Calculated properties

HSE06 gives orthorhombic Nb2W2Mo(010) surface (space group Fmm2) (9.0-Å-thick slab) a theoretical VBM–CBM gap of 0.00 eV. MACE-MPA-0 (machine-learned potential) predicts that rhombohedral LaAg8Te6 (space group R-3) has a min. optical phonon freq. at Γ (imag. as negative) of 18.58 cm-1. LDA predicts that monoclinic ordered WSe1.5Te0.5 (space group P2/m) (remark: doubtful: it includes the strain energy of another functional's geometry) has an E_f of -0.46 eV/atom. PBEsol gives a neutral missing zinc atom (VZn) (site 7 of 7) in monoclinic ordered Hg0.125Zn0.875Se (space group Pm) (vs. pure elements, 32 atoms/cell) an E_form of 3.09 eV. MACE-MPA-0 (machine-learned potential) gives cubic ZrRuFeSn (space group F-43m) an E_f of -0.37 eV/atom. r2SCAN predicts that Sr3MgPd3 (space group Cmcm) has a bulk modulus of 46 GPa. r2SCAN predicts that monoclinic Ba6O5F (space group C2/m) has a shortest interatomic distance d_min of 2.671 Å. HISS predicts that a (100)-oriented slab of Zr3Ta2C5 (~14 Å thick ({211} of the parent cubic lattice), outermost Ta replaced by Cr) has a vacuum work function of 5.00 eV. PBEsol predicts that monoclinic Hf2CoAu (space group P21/m) (remark: without LO-TO splitting) has a highest Γ-point phonon frequency of 198 cm-1. PBEsol gives GdNbO4 (space group C2/c) a volume of 12.4 Å^3/atom. r2SCAN+SOC predicts that orthorhombic WMoIrAg(100) surface (space group Pmma) (8.9-Å-thick slab) has a vacuum work function of 4.91 eV. HSE06 predicts that aluminum substituting for copper (AlCu) in tetragonal cupric oxide (CuO) (space group I4/m) (1 of 16 replaced) has a DOS near E_F (about ±0.4 eV) of 0.354 states/eV per atom. HSE06 predicts that orthorhombic In8Bi4Se3S (space group C222) (remark: doubtful: the cell and its end members may not have kept one structure) has a mixing energy relative to In2BiSe and In2BiS in the I41/amd structure of 1.487 meV/atom. PBEsol gives a neutral missing oxygen atom (VO) (site 2 of 2) in tetragonal La2RuIrP2O2 (space group P-4m2) (32-site supercell) a DOS near E_F (about ±0.4 eV) of 0.273 states/eV per atom. r2SCAN+D3(BJ) gives a 2D sheet of orthorhombic GaSeF (space group Pnnm) (thickness of 2 layers) a CBM depth below vacuum of 4.54 eV. EAM (force field) gives orthorhombic TiNi2CuAl2 (space group Amm2) a volume of 14.1 Å^3/atom. optB88-vdW predicts that monoclinic ScGaAl2N4 (space group Pm) has a theoretical VBM–CBM gap of 2.92 eV. BEEF-vdW gives a neutral missing iridium atom (VIr) in monoclinic IrGe2 (space group C2/m) (Ge-rich limit, 36-atom supercell) (remark: doubtful: it includes the strain energy of another functional's geometry) an E_form of 0.93 eV. BEEF-vdW predicts that tetragonal YRu2Ge2(100) surface (space group I4/mmm) (8.4-Å-thick slab) (remark: doubtful: it includes the strain energy of another functional's geometry) has a γ_surf of 1.88 J m⁻². optB88-vdW gives monoclinic Sr2SnS3(001) surface (space group C2/c) (11.9-Å-thick slab) a theoretical VBM–CBM gap of 2.07 eV. r2SCAN gives trigonal CsRbZn2P2(11-20) surface (space group P-3m1) (8.1-Å-thick slab) an ionisation energy of 3.42 eV. r2SCAN predicts that a neutral missing gallium atom (VGa) (site 6 of 6) in monoclinic Ga6Al2N5P3 (space group Pm) (32-site supercell) has a largest atomic shift in the host crystal of 0.534 Å. HSE06 predicts that cobalt substituting for platinum (CoPt) in tetragonal Zr4PtCu (space group P4/mmm) (1 of 4 replaced) has a ΔE_sub of 1.37 eV. HSE06 gives the (110) surface of Cs2TcBr6 (space group Fm-3m) (7.4 Å film) a DOS near E_F (about ±0.2 eV) of 0.601 states/eV per atom. HSE06 predicts that rhenium substituting for silicon (ReSi) (site 2 of 2) in trigonal palladium silicide (Pd2Si) (space group P31m) (1 of 9 replaced) has a DOS near E_F (about ±0.4 eV) of 0.227 states/eV per atom. LDA predicts that tetragonal Mg3WPt12 (space group P4/mmm) has a DOS near E_F (about ±0.4 eV) of 0.701 states/eV per atom. LDA predicts that the (010) surface of Ca4PBr5 (space group C2/m) (6.2 Å film) has an ionisation energy of 4.41 eV. TASK gives tetragonal YAgSe2(100) surface (space group P-421m) (16.6-Å-thick slab) a theoretical VBM–CBM gap of 2.16 eV. PET-OMat-S (machine-learned potential) gives Rh4NiSi2 (space group R-3m) a volume of 13.6 Å^3/atom. PBEsol gives tetragonal BaCa2Mg(110) surface (space group P4mm) (5.8-Å-thick slab) a theoretical VBM–CBM gap of 0.00 eV. PET-OMat-S (machine-learned potential) predicts that PdAuNiSn2 (space group P3m1) has an elastic stiffness coefficient c44 of 16.28 GPa, a VRH Poisson's ratio of 0.423, a polycrystalline longitudinal sound velocity of 3.426 km/s, a transverse sound velocity v_t of the polycrystalline aggregate of 1.254 km/s and a Debye temperature from elastic constants of 159.1 K. r2SCAN gives silicon substituting for palladium (Si_Pd) in A15 V3Pd (Si doping level: 25%) a lattice constant a of 4.752 Å, an average distance from the dopant site to its 12 nearest neighbors of 2.565 Å and a relative variation of the volume per atom of -1.826 %.